DFT results

## Cs2SnI4Br2 [C2/m]
r2SCAN+rVV10 results
electron effective mass m_n* (density of states): 0.29 m_0
effective density of states in the conduction band at 300 K: 3.8e+18 cm^-3
energy separation to the next conduction band: 3.93 eV
hole eff. mass: 0.94 m_0
m_dh*: 1.8 m_0
hole effective density of states (Nv) at 300 K: 6.3e+19 cm^-3